Calculations on orthorhombic ScSeBr [Pmmn, no. 59] with r2SCAN+rVV10 yield a nearest-neighbour bond length d(Sc–Br) of 2.66 angstrom and a nearest-neighbour bond length d(Sc–Se) of 2.69 angstrom.
Calculations on cubic ErP [Fm-3m, no. 225] with r2SCAN yield a nearest-neighbour bond length d(Er–P) of 2.80 angstrom.
Calculations on trigonal La5Ti4O15 [P-3c1, no. 165] with r2SCAN yield a nearest-neighbour bond length d(Ti–O) of 1.88 angstrom and a nearest-neighbour bond length d(La–O) of 2.51 angstrom.
With r2SCAN+rVV10, we obtain for orthorhombic Rb2Hg3S4 [Ibam, no. 72] a nearest-neighbour bond length d(Hg–S) of 2.36 angstrom and a nearest-neighbour bond length d(Rb–S) of 3.38 angstrom.
Calculations on monoclinic KTl2IrBr8 [P2/m, no. 10] with r2SCAN+rVV10 yield a nearest-neighbour bond length d(Ir–Br) of 2.46 angstrom, a nearest-neighbour bond length d(Tl–Br) of 2.97 angstrom and a nearest-neighbour bond length d(K–Br) of 3.31 angstrom.
Calculations on monoclinic NpGeBr6 [C2/m, no. 12] with r2SCAN+rVV10 yield a nearest-neighbour bond length d(Np–Br) of 2.75 angstrom and a nearest-neighbour bond length d(Ge–Br) of 2.78 angstrom.
Calculations on trigonal HoTmGeBr2 [P3m1, no. 156] with r2SCAN+rVV10 yield a nearest-neighbour bond length d(Tm–Ge) of 2.81 angstrom, a nearest-neighbour bond length d(Ho–Ge) of 2.82 angstrom, a nearest-neighbour bond length d(Tm–Br) of 2.91 angstrom and a nearest-neighbour bond length d(Ho–Br) of 2.93 angstrom.
With r2SCAN, we obtain for infinite-layer SrCuO2 [P4/mmm] a nearest-neighbour bond length d(Cu–O) of 1.95 angstrom and a nearest-neighbour bond length d(Sr–O) of 2.61 angstrom.
Calculations on Chevrel-phase AgMo6S8 with r2SCAN yield a nearest-neighbour bond length d(Ag–S) of 2.41 angstrom and a nearest-neighbour bond length d(Mo–S) of 2.42 angstrom.
Calculations on triclinic Bi3SbO7 [P-1, no. 2] with r2SCAN yield a nearest-neighbour bond length d(Sb–O) of 1.96 angstrom and a nearest-neighbour bond length d(Bi–O) of 2.13 angstrom.
With r2SCAN+U, we obtain for monoclinic MoSi2O6 [C2/c, no. 15] a nearest-neighbour bond length d(Si–O) of 1.60 angstrom and a nearest-neighbour bond length d(Mo–O) of 1.95 angstrom.
With r2SCAN+rVV10, we obtain for monoclinic Sr6AgN [C2/m, no. 12] a nearest-neighbour bond length d(Sr–N) of 2.61 angstrom and a nearest-neighbour bond length d(Sr–Ag) of 3.19 angstrom.
With r2SCAN, we obtain for marcasite-type RuAs2 [Pnnm, no. 58] a nearest-neighbour bond length d(Ru–As) of 2.46 angstrom.
Calculations on orthorhombic Li2NiCl5 [Cmcm, no. 63] with r2SCAN+U+rVV10 yield a nearest-neighbour bond length d(Ni–Cl) of 2.21 angstrom and a nearest-neighbour bond length d(Li–Cl) of 2.43 angstrom.
Calculations on trigonal TiAt2 [P-3m1, no. 164] with r2SCAN+rVV10 yield a nearest-neighbour bond length d(Ti–At) of 3.00 angstrom.
Calculations on monoclinic NiCrSe4 [P2/m, no. 10] with r2SCAN+rVV10 yield a nearest-neighbour bond length d(Ni–Se) of 2.37 angstrom and a nearest-neighbour bond length d(Cr–Se) of 2.47 angstrom.